Simulation summary

Calculations on orthorhombic Ag₅Al₄ in Immm (ε_biax = +1.2% in the (010) plane) with PET-OMAD-S (machine-learned potential) yield an E(ε) − E(0) of 1.456 meV per atom and an avg. in-plane stress (+ = tension) of 1.161 GPa. Calculations on monoclinic La₃Cu₂Li₄ in C2/m with r2SCAN yield an average of the 3 shortest interatomic distances from the Li site of 2.855 Å.